formula  symmetry  case  functional  remark  result
electron-impact dissociative attachment of TeOBr gas forming TeBr and O⁻  -  -  PBE0-D3(BJ)//ωB97X-D3(BJ)  not checked against measurements  thermochemical threshold at 0 K 2.12 eV
Ga-doped polar orthorhombic ZrO2 (Pca2₁) with Ga on 12.5% of cation sites and charge-compensating vacancies on 3.12% of O sites  -  (001) film, in-plane biaxial strain 0%, a single quasi-random Zr28Ga4O62 configuration  PBEsol  not checked against measurements; the polar phase is strongly distorted; linear only in small fields  mean strain-clamped static permittivity, electronic plus ionic 35.8; static dielectric constant normal to the film at fixed strain 52.8; ε_a at fixed strain (static, long axis) 21.6; ε_b at fixed strain (static) 33.2; ε_33^S (static, polar axis c) 52.8
α-cristobalite SiO2(101) with 4.9 Cl per nm²  -  reaction BuSH → SBu* + H* (by S-H scission, opening one of the surface's Si-O bonds; BuSH = butanethiol), 1.63 nm² cell, gas at 10 Pa  transition-state theory on r2SCAN+rVV10  this method missed its lab check on sticking probabilities; a lower path may exist; with estimated vibrations  log10 of the first-order pre-exponential factor for reaction of the adsorbed species in s⁻¹ at 250 °C 11.5; log10 of the rate constant from the adsorbed state in s⁻¹ at 250 °C -8.4
zinc-blende gallium arsenide  F-43m  Sb substitutional on Ga (Sb_Ga), charge state +1, 1 unpaired electron, free-carrier scattering neglected, defect concentration 1 × 10²⁰ cm⁻³  HSE06 (partly with r2SCAN force constants) + T-matrix and Boltzmann transport  the same calculation in r2SCAN missed its lab check on dopants that give free carriers; the defect's scattering is probably a little low; leaves out scattering by the defect's spin or reorientation; from a small supercell, whose images affect the defect strongly  relative reduction in κ_ph (300 K) 54 %; defect-induced thermal resistivity at 300 K 26 m K/kW